{"formula": "hexagonal Pd2Si", "sg": "P-62m", "case": "Sc_Si center, the lowest of the inequivalent sites", "xc": "DFT (r2SCAN)", "q_Bader(Sc) [e]": 1.63, "magnetic moment on the Sc atom [μB]": 0, "relaxation volume ΔV_rel [Å3]": 9.0, "shortest scandium-palladium distance [Å]": 2.56, "shortest scandium-silicon distance [Å]": 3.31}
{"formula": "orthorhombic TiSi2", "sg": "Cmcm", "case": "vacancy-mediated migration of Co, on Ti's site, paired with a vacancy of Ti, axes a < c < b", "xc": "DFT (r2SCAN)", "remark": "this method missed its lab check; an upper bound; a lower path may be missing", "extrinsic diffusion activation energy (fixed vacancy concentration) [eV]": 3.72}
{"formula": "Y- and H-doped o-ZrO2 (Pca2₁), Y on 3.12% of cation sites and H on 1.56% of anion sites", "case": "stress-free, one quasi-random Zr31YO63H cell, uniform polarization reversal through the tetragonal structure", "xc": "DFT (PBEsol)", "remark": "the same calculation in r2SCAN+rVV10 missed its lab check; real films switch at far lower fields", "intrinsic coercive field from the maximum slope of the switching path, forward [MV/cm]": 9.6, "backward intrinsic coercive field (maximum-slope estimate from the switching path) [MV/cm]": 9.2}
{"formula": "In-Ga-O in the amorphous phase (In:Ga at. ratio 1:1)", "case": "O atom (bonded to 1 In and 2 Ga; 3.78 Å from the defect) at interstitial H (charge +1; as a hydroxyl; nearest metals In at 2.5 Å, Ga at 2.5 Å, Ga at 2.7 Å, Ga at 3.1 Å and Ga at 3.1 Å)", "xc": "HSE06 on r2SCAN geometries", "remark": "such values missed their lab check; a learned potential made the glass; includes a lasting rearrangement of the glass", "electric quadrupole coupling constant C_Q of the O-17 nucleus [MHz]": 5.41}
{"formula": "A-La2O3", "case": "Al_La-H_i associate, charge 0, spin 1/2, about C1 symmetry, nucleus: Al with 4 O at 1.79 to 1.80 Å, part of the defect, 4.08 Å from the atom with the most spin", "xc": "DD-PBE0 on HSE06 geometries", "remark": "this charge is never the stable one; the cell is far too small for this state; the isotropic part lacks core polarization", "a_iso(²⁷Al) [MHz]": 12.3, "²⁷Al anisotropic hyperfine constant b (A∥ = a + 2b) [MHz]": 0.27}
{"formula": "cubic Si", "sg": "Fd-3m", "case": "Si-site Ge at a full 60° dislocation, Burgers vector 1/2⟨110⟩, line along ⟨110⟩, glide plane (111), core structure: glide set, with a 5/7 ring and its core atoms paired along the line, one defect per 15.4 Å of line", "xc": "DFT (r2SCAN)", "nearest-neighbor distance of Ge at the dislocation core, charge state 0 [Å]": 2.42, "Löwdin charge on Ge at the dislocation core in charge state 0 [e]": -0.07, "core-centre distance of the minimum-energy site, charge 0 [Å]": 3.7, "excess Voronoi volume, in the undecorated dislocation core, of the lowest-energy site for defect charge 0 [%]": 13.2}
{"formula": "additional H atom in a-W2C", "case": "in one cell, at the most stable site, with nearby atoms W 1.86, W 1.86, W 1.89 Å away", "xc": "DFT (r2SCAN)", "remark": "a learned potential made the glass", "lowest of the three local vibrational mode (LVM) frequencies of H in the frozen host [cm⁻¹]": 1184, "ν_2 of H (fixed host, ν_1 ≤ ν_2 ≤ ν_3) [cm⁻¹]": 1215, "ω_max of the three H vibrational modes in the frozen-host approximation [cm⁻¹]": 1527}
{"formula": "N on O's site near the interface of amorphous Al2O3 on β-Ga2O3(-201)", "case": "1.1 Å into the β-Ga2O3 from interface 1", "xc": "hybrid DFT (HSE06)", "remark": "one site in one model; shallow levels aren't counted", "most stable charge state q with Fermi level at the valence-band maximum of β-Ga2O3 [e]": 1, "stable charge with the Fermi level at the CBM of β-Ga2O3 [e]": -1}
{"formula": "gaseous Ti(NHMe)(OMe)3", "case": "name: trimethoxo(methylamido)titanium", "xc": "binary-encounter-Bethe (BEB) theory on G0W0 levels//ωB97X-D3(BJ)", "remark": "not checked against measurements", "σ_max (total electron-impact ionization) [Å²]": 24.7, "incident electron energy at maximum ionization cross section [eV]": 80}
{"formula": "zinc-blende InP", "case": "Nb_In center, net spin 0 μB at charge +2 and 1 μB at charge +1", "xc": "DFT (r2SCAN)", "remark": "such energies were too low in their lab check", "vertical emission energy for radiative electron capture at charge state +2 [eV]": 0.74, "vertical optical ionization energy, electron to the conduction band, initial charge state +1 [eV]": 1.00, "E_opt (vertical), hole photoionization to the valence band from charge +2 [eV]": 0.29}
{"formula": "substitution of Si by Sb at the coincidence interface formed by the Si-terminated (111) surface of CoSi2 and the Ta-terminated (0001) surface of WC-type TaN", "case": "one solute atom per 0.86 nm², matched at 7:12 surface cells, rotated by 10.9°, TaN strained by -2.2% and -2.2%", "xc": "DFT (PBEsol)", "remark": "the same calculation in r2SCAN missed its lab check; an idealized interface, with no sites tried inside the TaN; the conductor would break within itself first", "Δ(2γ_int) per solute atom in the Rice-Wang model, solute on the CoSi2 fracture surface (negative = embrittling) [eV]": -1.95}
{"formula": "hydroxylated α-Al2O3(0001), with 15.3 bridging OH per nm²", "case": "band of the Al-O stretch of OH bonded to two Al and Hf (mixed with the Hf-O stretch of OH bonded to Hf; one mode per cell) at the reacting site after the step O-HfCl3* + H2O → O-HfCl2(OH)* + HCl (earlier: HfCl4 binds at O-H and loses Cl as HCl), 1.4 nm² cell", "xc": "r2SCAN+rVV10", "remark": "not checked against measurements; the product may have lower forms; less sure, as it couples to atoms that were held", "I_IR per cell (E ⊥ surface) [km/mol]": 0.1}
{"formula": "monoclinic ZrO2", "sg": "P2_1/c", "case": "Al_Zr-C_O associate, charge +2, spin 1/2, on the O site with 3 Zr at a mean 2.09 Å, about C1 symmetry, nucleus: O with 1 Al at 1.88 Å and 3 Zr at 2.19 to 2.30 Å, 2.72 Å from the atom with the most spin", "xc": "hybrid DFT (HSE06)", "remark": "the sign means little, as η is near 1", "¹⁷O NQCC [MHz]": 0.95, "η": 0.97}
{"formula": "wurtzite AlN", "sg": "P6_3mc", "case": "Ca_Al-Mg_Al associate, charge 0, spin 1, about Cs symmetry, nucleus: Al with 4 N at 1.83 to 1.92 Å, 1.92 Å from the atom with the most spin, mean of 2 alike", "xc": "DD-PBE0 on HSE06 geometries", "remark": "the ground state is unsure; the isotropic part lacks core polarization", "a_iso(²⁷Al) [MHz]": -13.4, "²⁷Al anisotropic hyperfine constant b (A∥ = a + 2b) [MHz]": 0.41}
{"formula": "Si vacancy near the Al2O3/Si(001) interface", "case": "8.6 Å into the Si from interface 2, the lower (001) face of Si against Al2O3, at a site bonded to 4 Si", "xc": "HISS", "remark": "one site in one model; a nearby site is lower; a lower state of another sort isn't counted; not converged with the cell's size; a broken-symmetry spin state; the same calculation in HSE06 missed its lab check", "effective electron correlation energy, U_eff, of the defect in charge state -1 [eV]": 0.12}
{"formula": "hexagonal Ta5N6", "sg": "P6_3/mcm", "case": "F interstitial migration, in the slowest direction, within the (001) plane", "xc": "r2SCAN+rVV10 + harmonic transition-state theory on rescaled r2SCAN geometries and vibrations", "remark": "not checked against measurements; the real crystal is probably full of vacancies, unlike this ideal one; one saddle of the network is mostly a move of host atoms, with an assumed prefactor; most of the impurity would be trapped at vacancies, so a measured diffusivity would be lower", "base-10 logarithm of the diffusivity D (m²/s) at 100 °C": -55.2, "base-10 logarithm of the diffusivity D (m²/s) at 400 °C": -33.7, "base-10 logarithm of the diffusivity D (m²/s) at 800 °C": -23.7, "diffusion activation energy Q (from the slope of the Arrhenius plot at 400 °C) [eV]": 3.58, "log₁₀ of the diffusivity prefactor in m²/s at 400 °C": -6.8}